Computed values

Q: What does B3LYP-D4/C-PCM with no outer waters give for [Ga(CHO2)(H2O)5]²⁺ in aqueous solution (octahedral, singlet, ligand bound by 1 carboxyl O; ligand, in any protonation state: formate)?
A: The d(Ga–O_carboxyl) is 1.939 Å, the shortest Ga–O(water) distance is 1.987 Å and the d_max(Ga–OH2) is 2.028 Å.

Q: What does B3LYP-D4/C-PCM with no outer waters give for [Ga(C2H4NO2)(H2O)4]²⁺ in aqueous solution (octahedral, singlet, ligand bound by 1 amine N and 1 carboxyl O; ligand, in any protonation state: glycinate)?
A: The d(Ga–O_carboxyl) is 1.932 Å, the Ga–N(amine) bond length is 2.031 Å, the shortest Ga–O(water) distance is 2.013 Å and the d_max(Ga–OH2) is 2.051 Å.